Simulation summary

crystal; symmetry; system; theory; remark; result
tungsten on the zinc site near the interface of a-Al₂O₃ on a-InGaZn₄O₇; -; 0.0 Å into the a-Al₂O₃ from interface 1; HISS; "one site in one model; shallow levels aren't counted"; "stable charge state q at EF = EV (amorphous InGaZn₄O₇) 4 e; thermodynamically stable charge state for EF at the a-InGaZn₄O₇ CBM 2 e"
WS2; P63/mmc; 2H polytype, in shear on (0001) along [1-100], other stresses relaxed; r2SCAN+rVV10; -; "volumetric strain at a shear strain of 1.4% 0.0 %; volumetric strain at a shear strain of 2.4% 0.1 %; volumetric strain at a shear strain of 3% 0.2 %; volumetric strain at a shear strain of 3.5% 0.3 %; volumetric strain at a shear strain of 4.4% 0.4 %; volumetric strain at a shear strain of 5.2% 0.6 %"
a-InGaZnO₄ obtained at a quenching rate of 3 K ps⁻¹; -; "In atom (bonded to 6 O; 3.77 Å from the defect) at an O vacancy with one H 4.4 Å away (charge +1; as H on metal; the missing O was bonded to 2 Ga and 1 Zn; the metals nearest to the vacant site are Ga at 1.8 Å, Ga at 2.0 Å, Zn at 2.7 Å, Zn at 2.9 Å and Zn at 3.2 Å)"; r2SCAN; "such values missed their lab check, which had only other elements; a learned potential made the glass"; "¹¹⁵In NQCC (C_Q) -200 MHz; asymmetry ηQ of the quadrupole coupling tensor 0.67"
aluminum nitride; -; S substitutional on N adjacent to a Mg substitutional on Al, charge +1, spin 1/2, about Cs symmetry, nucleus: N with 3 Al at 1.90 to 1.96 Å and 1 Mg at 2.12 Å, with the most spin; HSE06; -; p-orbital spin population in the atom's PAW sphere 0.460 electrons